First-principles data

r2SCAN run on Sr4Ti3GeO12 (P4/mnc) finished: E_form = -3.21 eV atom⁻¹
r²SCANh run on Ag₃CuIn₂(SO₄)₆ (P-1) finished: E_form = -1.34 eV atom⁻¹
r²SCAN+U run on Cu5V12O30 (P-1) finished: theoretical VBM–CBM gap = 0.20 eV
r2SCAN run on KBC₇ (Pm) finished: ρ_calc = 1.89 g/cm³, E_compound − E_competing phases = 23 meV atom⁻¹, cohesive energy E_c = 6.82 eV atom⁻¹, density of states at the Fermi energy = 0.04 per eV per atom